DFT results

## Mn3Sn2 in Pnma, (001) surface
DFT-r2SCAN results
workfunction: 4.25 eV

## Li-Ca-Ag compound Li<sub>2</sub>CaAg in Pnna, #52, (110) slab
DFT-r2SCAN results
workfunction: 2.84 eV

## Hf<sub>6</sub>CN<sub>2</sub> in P-31m, #162, (2-1-12) slab
DFT-r2SCAN results
workfunction: 3.18 eV

## lanthanum titanium nitride LaTiN<sub>2</sub> in Pmmn, #59, (103) slab
DFT-r2SCAN results
workfunction: 2.92 eV

## thorium aluminum carbide Th<sub>2</sub>Al<sub>2</sub>C<sub>3</sub> in Pnnm, #58, (100) slab
DFT-r2SCAN results
workfunction: 3.36 eV

## sodium gold silicide NaAu<sub>2</sub>Si in Pnma, #62, (301) slab
DFT-r2SCAN results
workfunction: 4.00 eV

## Sc5O7 in C2/m, (10-1) surface
r2SCAN+rVV10 results
workfunction: 2.29 eV

## Lu-Co-Ga compound Lu<sub>2</sub>CoGa<sub>3</sub> in P-3m1, #164, (01-11) slab
DFT-r2SCAN results
workfunction: 3.64 eV

## Ca2Cu2Ag in Cmmm, (111) surface
DFT-r2SCAN results
workfunction: 3.12 eV

## V-Mo-Re compound V<sub>2</sub>MoRe in Fm-3m, #225, (311) slab
DFT-r2SCAN results
workfunction: 3.96 eV

## molybdenum aluminum germanide MoAlGe in P3<sub>2</sub>12, #153, (2-1-11) slab
DFT-r2SCAN results
workfunction: 4.50 eV

## thorium hafnium nitride ThHf<sub>2</sub>N<sub>3</sub> in P-3m1, #164, (10-12) slab
DFT-r2SCAN results
workfunction: 2.32 eV

## C49 ZrSi<sub>2</sub>, (010) slab
DFT-PBEsol results
workfunction: 4.22 eV
measured: ZrSi2 (Cmcm): work function = 3.9 eV

## indium telluride In<sub>2</sub>Te in P-3m1, #164, (10-10) slab
r2SCAN+rVV10 results
workfunction: 3.89 eV

## tantalum sulfide Ta<sub>2</sub>S in Pbcm, #57, (001) slab
DFT (LDA) results
workfunction: 4.76 eV

## Mn-Fe-Ga compound MnFe<sub>2</sub>Ga<sub>3</sub> in Cmmm, #65, (100) slab
DFT-r2SCAN results
workfunction: 4.61 eV

## yttrium aluminum silicide Y<sub>2</sub>Al<sub>3</sub>Si<sub>4</sub> in Cmce, #64, (001) slab
DFT-r2SCAN results
workfunction: 4.12 eV

## FeGa4 in Im-3m, (100) surface
DFT-r2SCAN results
workfunction: 3.57 eV

## Ca-Ac-In compound CaAcIn in P6<sub>3</sub>/mmc, #194, (11-22) slab
DFT-r2SCAN results
workfunction: 2.71 eV

## ThNi2 in P6/mmm, (10-11) surface, no spin
DFT-r2SCAN results
workfunction: 3.30 eV

## Nb<sub>3</sub>SiN in Cmcm, #63, (130) slab
DFT-r2SCAN results
workfunction: 4.01 eV

## Mg-Ni-In compound MgNiIn in Fddd, #70, (133) slab, non-spin-polarized
DFT-PBEsol results
workfunction: 4.06 eV

## lithium rhodium silicide LiRh<sub>2</sub>Si<sub>2</sub> in P4/mbm, #127, (111) slab
DFT-PBEsol results
workfunction: 4.43 eV

## Ti-V-Ir compound TiVIr<sub>2</sub> in Cmcm, #63, (010) slab
DFT-r2SCAN results
workfunction: 4.40 eV